We ran r2SCAN-D4//ωB97X-D3(BJ) on electron-impact cracking of SiBrI gas to SiI⁺ + Br + 2e⁻ (remark: not checked against measurements) and found that its thermochemical threshold energy at 0 K is 10.99 eV. When Al incorporated on the Si sublattice (Al_Si) in 4H-silicon carbide in #186 (4H polytype, hexagonal (h) Si site, charge -1) is calculated with HSE06, the on-site force constant of Al (softest direction) is 20.1 eV/Å², the on-site force constant of Al (intermediate direction) is 20.7 eV/Å² and the on-site force constant of Al (stiffest direction) is 20.7 eV/Å². When the reaction Ir(CH2CHCH2)3(g) + 3/2 chd(g) → Ir(s) + 3/2 C6H6(g) + 3 CH3CHCH2(g) (chd: 1,3-cyclohexadiene) is calculated with ωB97M(2) with measured sublimation enthalpies (remark: the same calculation in ωB97M-V missed its lab check), the reaction enthalpy at 298 K is -1.62 eV. When a Cr interstitial (Cr_i) in orthorhombic Ta3N5 (tantalum(V) nitride) in #63 is calculated with HSE06 (remark: a lower state may be missing; a charge may not be stable; a further charge may be stable; this method missed its lab check), the highest stable charge is 6 e.